Q: What does r2SCAN+rVV10 give for I4/mcm CuAl2(101) on Pnma Sr2Sn(001)?
A: The shortest film–substrate distance is 2.69 Å and the interface dipole potential is 2.14 eV.

Task: estimate the r2SCAN+rVV10 result for the cubic Cu$_{15}$Si$_4$(110)/tetragonal FePd(001) interface.
Answer: interfacial work of separation 3.79 J/m2, shortest film–substrate distance 2.45 Å and ΔΦ (film relative to the substrate) -0.0219 eV

Q: What does r2SCAN+rVV10 with HSE06 band edges give for a cubic InAs(100)/tetragonal Bi$_2$OS$_2$(001) junction?
A: The VBO (film relative to the substrate) is 0.947 eV and the CBO (film relative to the substrate) is 0.298 eV.

Task: estimate the r2SCAN+rVV10 result for the hexagonal LiNbO$_2$(0001)/orthorhombic Ca$_2$Si(001) interface, lattice match 2.
Answer: interfacial work of separation 0.901 J/m2, shortest film–substrate distance 2.37 Å and interface dipole potential -2.05 eV

Task: estimate the r2SCAN+rVV10 with HSE06 band edges result for a tetragonal AgIn$_5$Se$_8$(001)/cubic AlAs(110) junction.
Answer: VBO (film relative to the substrate) 0.271 eV and CBO (film relative to the substrate) -0.528 eV

Task: estimate the r2SCAN+rVV10 with HSE06 band edges result for a tetragonal K$_2$HgO$_2$(001)/tetragonal CuGaSe$_2$(110) junction.
Answer: VBO (film relative to the substrate) 0.800 eV and CBO (film relative to the substrate) 2.72 eV

Q: What does r2SCAN+rVV10 with HSE06 band edges give for a tetragonal Si$_3$Ge(112) [diamond structure (110)]/rhombohedral Sb$_2$Te$_3$(0001) junction?
A: The VBO (film relative to the substrate) is -0.0881 eV and the CBO (film relative to the substrate) is 0.525 eV.

Q: What does r2SCAN+rVV10 give for the cubic Al(110)/tetragonal Bi$_2$MgO$_6$(110) interface?
A: The shortest film–substrate distance is 1.69 Å and the interface dipole potential is -2.71 eV.

Task: estimate the r2SCAN+rVV10 result for Fm-3m ThN(111) on Pbcm PbO(100) (remark: this method failed a lab check: work of separation).
Answer: interfacial work of separation 0.747 J/m2

Task: estimate the r2SCAN+rVV10 result for the rhombohedral Bi$_2$Te$_3$(0001)/monoclinic NdNbO$_4$(010) interface.
Answer: interfacial work of separation 0.343 J/m2, shortest film–substrate distance 3.22 Å and interface dipole potential -0.0935 eV

Q: What does r2SCAN+rVV10 give for a Bi$_2$Se$_3$/CdPSe$_3$ heterobilayer?
A: The interlayer binding energy is 13.2 meV/Å^2 and the separation between the two sheets is 3.48 Å.

Task: estimate the r2SCAN+rVV10 with HSE06 band edges result for a tetragonal Ba$_3$SiO$_5$(001)/cubic LaAlO$_3$(100) junction, lattice match 2.
Answer: VBO (film relative to the substrate) 0.390 eV and CBO (film relative to the substrate) 0.461 eV

Q: What does r2SCAN with HSE06 band edges give for the W$_3$Nb/a-Al$_2$O$_3$ interface (remark: a learned potential made the glass; doubtful)?
A: The E$_F$ − E$_v$ at the interface is 4.28 eV.

Task: estimate the r2SCAN result for HfB$_2$/InGaP$_2$(110).
Answer: interfacial energy γ 1.46 J/m2

Task: estimate the a learned potential, on a structure that it relaxed and DFT didn't result for Cu3Si in P63/mmc (partner: Zn(0001), face: (0 0 1)).
Answer: work of adhesion to Zn(0001) from a machine-learning potential (structure relaxed with the potential, not with DFT) 1.88 J/m2, wetting ratio with Zn(0001) from a machine-learned potential (structure relaxed with that potential, not with DFT) 1.56 and specific interfacial energy with the (0001) face of zinc from an ML force field (geometry optimised by the force field rather than DFT) 0.18 J/m2

Q: What does r2SCAN+rVV10 give for the orthorhombic Na$_2$S$_5$(011)/orthorhombic CdP$_2$(100) interface?
A: The interfacial work of separation is 0.292 J/m2, the shortest film–substrate distance is 2.71 Å and the interface dipole potential is -1.15 eV.